DFT results

Task: estimate the r²SCAN+rVV10 result for an adatom of Sb on free-standing monolayer 1T-ZrS2 (remark: a further charge may be stable).
Answer: most stable charge with Fermi level in mid gap 1 e